formula & symmetry & system & method & remark & result \\
\hline
Au3 Pd3 Sn2 & R3m, #160 & constrained to the Pd3Cu3Sn2 lattice & DFT (PBE) & - & mean nearest-neighbour (NN) spacing 2.699 Å; average Au-site bond length (first coordination sphere) 2.819 Å \\
rhombohedral KNbO3 & - & uniaxially strained by +2% along [0001], zero transverse strain & DFT (PBE) & - & mean nearest-neighbour (NN) spacing 2.069 Å; shortest Nb–neighbor distance in the first coordination shell 1.886 Å; longest Nb bond length in the first coordination shell 1.886 Å \\
B1 C1 O1 Sc1 & - & 2D slab, constrained to the InBCO lattice & DFT (PBEsol) & - & mean nearest-neighbour (NN) spacing 1.820 Å; distance between the outermost atomic planes 3.063 Å; average of the 4 shortest interatomic distances from the Sc site 1.987 Å \\
Magnéli phase V5O9 & - & +2.4% equibiaxial strain in (001), other strain components zero & DFT (PBEsol) & - & mean nearest-neighbour (NN) spacing 1.889 Å; shortest V–neighbor distance in the first coordination shell 1.815 Å; longest V bond length in the first coordination shell 2.142 Å \\
B1 In1 P2 & R3m, #160 & +2.4% equibiaxial strain in (0001), other strain components zero & DFT (PBE) & - & mean nearest-neighbour (NN) spacing 2.159 Å; shortest P–neighbor distance in the first coordination shell 1.948 Å; longest P bond length in the first coordination shell 2.262 Å \\
Ba1 O6 Sr1 Ti2 & Fm-3m, #225 & uniaxially strained by +3% along [111], zero transverse strain & DFT (PBEsol) & - & mean nearest-neighbour (NN) spacing 2.145 Å; shortest Ba–neighbor distance in the first coordination shell 2.781 Å; longest Ba bond length in the first coordination shell 2.836 Å \\
Mo1 Re1 S4 & - & 2D slab, ε_biax = +0.8% in plane & DFT (PBE) & - & mean nearest-neighbour (NN) spacing 2.396 Å; distance between the outermost atomic planes 3.229 Å; shortest Mo–neighbor distance in the first coordination shell 2.407 Å; longest Mo bond length in the first coordination shell 2.470 Å \\
HfSTe & - & sheet, +0.5% biaxial strain in its plane & DFT (PBE) & - & mean nearest-neighbour (NN) spacing 2.669 Å; distance between the outermost atomic planes 3.176 Å; shortest Te–neighbor distance in the first coordination shell 2.908 Å; longest Te bond length in the first coordination shell 2.908 Å \\
Ge2 Si1 & I-4m2, #119 & +2% equibiaxial strain in (110), other strain components zero & r2SCAN meta-GGA & - & mean nearest-neighbour (NN) spacing 2.444 Å; shortest Ge–neighbor distance in the first coordination shell 2.436 Å; longest Ge bond length in the first coordination shell 2.475 Å \\
YGa3O6 & R3 & -3% biaxial strain in the (0001) plane, other dimensions held & DFT (PBE) & - & mean nearest-neighbour (NN) spacing 1.948 Å; shortest Y–neighbor distance in the first coordination shell 2.143 Å; longest Y bond length in the first coordination shell 2.375 Å \\
rock-salt ZrN & - & - & DFT (PBE) & doubtful & mean nearest-neighbour (NN) spacing 2.298 Å; average of the 6 shortest interatomic distances from the Zr site 2.298 Å \\
K1 La1 O6 Ti2 & Fm-3m, #225 & constrained to the KLaHf2O6 lattice & DFT (PBE) & - & mean nearest-neighbour (NN) spacing 2.235 Å; average of the 6 shortest interatomic distances from the Ti site 2.064 Å \\
Ge1 S1 Se1 & P-3m1, #164 & +1.5% equibiaxial strain in (0001), other strain components zero & PBE+D3(BJ) & - & mean nearest-neighbour (NN) spacing 2.510 Å; shortest Se–neighbor distance in the first coordination shell 2.557 Å; longest Se bond length in the first coordination shell 2.557 Å \\
Mo3 S3 Te5 W1 & Cm, #8 & strained +3.6% in shear between [010] and [001] & r2SCAN+rVV10 & - & mean nearest-neighbour (NN) spacing 2.525 Å; shortest W–neighbor distance in the first coordination shell 2.381 Å; longest W bond length in the first coordination shell 2.381 Å \\
Ga1 In2 S3 Se1 & P3m1, #156 & uniaxially strained by +4.5% along [11-20], zero transverse strain & r2SCAN+D3(BJ) & - & mean nearest-neighbour (NN) spacing 2.471 Å; shortest S–neighbor distance in the first coordination shell 2.324 Å; longest S bond length in the first coordination shell 2.750 Å \\
orthorhombic PdS2 & - & -1.5% equibiaxial strain in (001), other strain components zero & rev-vdW-DF2 & - & mean nearest-neighbour (NN) spacing 2.171 Å; shortest S–neighbor distance in the first coordination shell 2.096 Å; longest S bond length in the first coordination shell 2.335 Å \\
Sn1 Te4 Zr1 & - & 2D slab, ε_biax = +0.8% in plane & DFT (PBE) & - & mean nearest-neighbour (NN) spacing 2.933 Å; distance between the outermost atomic planes 3.554 Å; shortest Te–neighbor distance in the first coordination shell 2.922 Å; longest Te bond length in the first coordination shell 3.073 Å \\
Ca4 O6 Pd1 & R-3c, #167 & -3.6% equibiaxial strain in (0001), other strain components zero & r2SCAN meta-GGA & - & mean nearest-neighbour (NN) spacing 2.131 Å; shortest Pd–neighbor distance in the first coordination shell 1.999 Å; longest Pd bond length in the first coordination shell 1.999 Å \\
ordered NiSn0.5Si0.5 & Pmm2, #25 & constrained to the Ni2GeSi lattice & DFT (PBE) & - & mean nearest-neighbour (NN) spacing 2.291 Å; average of the 10 shortest interatomic distances from the Sn site 2.598 Å \\
Ba1 O3 Ti1 & Amm2, #38 & +2.4% equibiaxial strain in (001), other strain components zero & DFT (PBEsol) & - & mean nearest-neighbour (NN) spacing 2.070 Å; shortest O–neighbor distance in the first coordination shell 1.852 Å; longest O bond length in the first coordination shell 2.037 Å \\
O3 Sc1 Y1 & P63/mmc, #194 & uniaxially strained by +1.6% along [1-100], zero transverse strain & DFT (PBE) & - & mean nearest-neighbour (NN) spacing 2.127 Å; shortest O–neighbor distance in the first coordination shell 2.080 Å; longest O bond length in the first coordination shell 2.330 Å \\
ordered TiCl1.5Br1.5 & - & 2D slab, ε_biax = +0.5% in plane & DFT (PBEsol) & - & mean nearest-neighbour (NN) spacing 2.436 Å; distance between the outermost atomic planes 3.047 Å; shortest Ti–neighbor distance in the first coordination shell 2.364 Å; longest Ti bond length in the first coordination shell 2.584 Å \\
Hg5Se4Te & I-4m2 & -3% uniaxial strain along [001], other dimensions held & r2SCAN meta-GGA & - & mean nearest-neighbour (NN) spacing 2.677 Å; shortest Te–neighbor distance in the first coordination shell 2.788 Å; longest Te bond length in the first coordination shell 2.788 Å \\
Nb1 S1 Se1 & - & 2D slab, uniaxially strained in-plane by +1.5%, normal to a shortest lattice vector & DFT (PBE) & - & mean nearest-neighbour (NN) spacing 2.526 Å; distance between the outermost atomic planes 3.221 Å; shortest Nb–neighbor distance in the first coordination shell 2.478 Å; longest Nb bond length in the first coordination shell 2.637 Å; transverse in-plane strain ε_trans -0.505 % \\
As4 Mo1 Nb1 & Cm, #8 & uniaxially strained by +2.4% along [010], zero transverse strain & r2SCAN meta-GGA & - & mean nearest-neighbour (NN) spacing 2.608 Å; shortest Nb–neighbor distance in the first coordination shell 2.677 Å; longest Nb bond length in the first coordination shell 3.458 Å \\
hcp Tm & - & uniaxially strained by -3% along [11-20], zero transverse strain & DFT (PBEsol) & - & mean nearest-neighbour (NN) spacing 3.414 Å; shortest Tm–neighbor distance in the first coordination shell 3.414 Å; longest Tm bond length in the first coordination shell 3.517 Å \\
hexagonal Sb2Te & P-3m1 & +1% biaxial strain in the (0001) plane, other dimensions held & PBE+D3(BJ) & - & mean nearest-neighbour (NN) spacing 3.005 Å; shortest Te–neighbor distance in the first coordination shell 3.026 Å; longest Te bond length in the first coordination shell 3.432 Å \\
S1 Yb1 & Fm-3m, #225 & constrained to the YbSe lattice & DFT (PBE) & doubtful & mean nearest-neighbour (NN) spacing 2.952 Å; average of the 6 shortest interatomic distances from the S site 2.952 Å \\
S1 Se1 Sn1 & - & 2D slab, uniaxially strained in-plane by -0.75%, normal to a shortest lattice vector & DFT (PBE) & - & mean nearest-neighbour (NN) spacing 2.643 Å; distance between the outermost atomic planes 3.078 Å; shortest S–neighbor distance in the first coordination shell 2.612 Å; longest S bond length in the first coordination shell 2.625 Å; transverse in-plane strain ε_trans 0.193 % \\
Hf1 O4 W1 & Pc, #7 & +1.6% equibiaxial strain in (010), other strain components zero & DFT (PBE) & - & mean nearest-neighbour (NN) spacing 2.075 Å; shortest Hf–neighbor distance in the first coordination shell 2.074 Å; longest Hf bond length in the first coordination shell 2.214 Å \\
W3Mn3Pt2 & P-6m2 & +3% biaxial strain in the (11-20) plane, other dimensions held & DFT (PBEsol) & - & mean nearest-neighbour (NN) spacing 2.593 Å; shortest Mn–neighbor distance in the first coordination shell 2.467 Å; longest Mn bond length in the first coordination shell 3.107 Å \\
La2ScAlO6 & P4/mmm & on the lattice of La2GaAlO6 & DFT (PBEsol) & - & mean nearest-neighbour (NN) spacing 2.026 Å; average of the 6 shortest interatomic distances from the Sc site 1.947 Å \\